DFT results

## gas-phase reaction YCl3(NH2Me) → YCl3 + MeNH2
PBE0-D3(BJ) results
remark: not checked against measurements
bond dissociation enthalpy, ΔH_298: 153.9 kJ mol⁻¹
ΔS<sub>rxn</sub> at 298 K and 1 bar: 146 J/(mol K)

## gas-phase reaction WEt6 → WEt5 + Et
ωB97M-V//PBE0-D3(BJ) results
bond dissociation enthalpy, ΔH_298: 130.7 kJ mol⁻¹
Gibbs free energy of reaction at 298 K and 1 bar: 58 kJ mol⁻¹
Gibbs free energy of reaction at 500 K and 1 bar: 11 kJ mol⁻¹
Gibbs free energy of reaction at 700 K and 1 bar: -35 kJ mol⁻¹

## gas-phase reaction GaH2I → GaHI + H
PBE0-D3(BJ) results
remark: not checked against measurements
bond dissociation enthalpy, ΔH_298: 306.7 kJ mol⁻¹
ΔS<sub>rxn</sub> at 298 K and 1 bar: 121 J/(mol K)

## the gas-phase reaction WCl2(OH)4 → WCl2(OH)3 + OH
CCSD(T)//PBE0-D3(BJ) results
remark: not checked against measurements
bond dissociation enthalpy, ΔH_298: 308.7 kJ mol⁻¹

## gas-phase reaction BaF2 → BaF + F
PBE0-D3(BJ) results
remark: not checked against measurements
bond dissociation enthalpy, ΔH_298: 573.1 kJ mol⁻¹
ΔS<sub>rxn</sub> at 298 K and 1 bar: 111 J/(mol K)

## gas-phase reaction Si(nPr)(NMe2)3 → Si(NMe2)3 + nPr
ωB97M(2)//PBE0-D3(BJ) results
bond dissociation enthalpy, ΔH_298: 378.8 kJ mol⁻¹

## the gas-phase reaction CuCp(PEt3) → CuCp + PEt3
ωB97M(2)//PBE0-D3(BJ) results
remark: this method missed its lab check
bond dissociation enthalpy, ΔH_298: 254.0 kJ mol⁻¹

## gas-phase reaction Li(MeCp) → Li + MeCp
CCSD(T)//PBE0-D3(BJ) results
remark: not checked against measurements
bond dissociation enthalpy, ΔH_298: 345.2 kJ mol⁻¹

## gas-phase reaction Hf(NHtBu)(OMe)3 → Hf(OMe)3 + NHtBu
CCSD(T)//PBE0-D3(BJ) results
remark: not checked against measurements
bond dissociation enthalpy, ΔH_298: 411.8 kJ mol⁻¹

## gas-phase reaction SnF3(OH) → SnF2(OH) + F
PBE0-D3(BJ) results
bond dissociation enthalpy, ΔH_298: 436.7 kJ mol⁻¹
ΔS<sub>rxn</sub> at 298 K and 1 bar: 142 J/(mol K)

## gas-phase reaction GaMe3 → GaMe2 + Me
ωB97M(2)//PBE0-D3(BJ) results
remark: not checked against measurements
bond dissociation enthalpy, ΔH_298: 321.5 kJ mol⁻¹

## gas-phase reaction SeF → Se + F
PBE0-D3(BJ) results
bond dissociation enthalpy, ΔH_298: 329.6 kJ mol⁻¹
ΔS<sub>rxn</sub> at 298 K and 1 bar: 101 J/(mol K)

## gas-phase reaction ZnCl(NMe2) → Zn(NMe2) + Cl
ωB97M(2)//PBE0-D3(BJ) results
bond dissociation enthalpy, ΔH_298: 446.9 kJ mol⁻¹

## gas-phase reaction ZnMe2(CO) → ZnMe2 + CO
r2SCAN-D4//PBE0-D3(BJ) results
remark: not checked against measurements; a ligand is only loosely held
bond dissociation enthalpy, ΔH_298: 2.4 kJ mol⁻¹

## the gas-phase reaction AsCl2(OMe) → AsCl2 + OMe
ωB97M(2)//PBE0-D3(BJ) results
remark: not checked against measurements
bond dissociation enthalpy, ΔH_298: 317.0 kJ mol⁻¹

## gas-phase reaction TiH(NMe2)3 → Ti(NMe2)3 + H
ωB97M(2)//PBE0-D3(BJ) results
remark: not checked against measurements
bond dissociation enthalpy, ΔH_298: 292.8 kJ mol⁻¹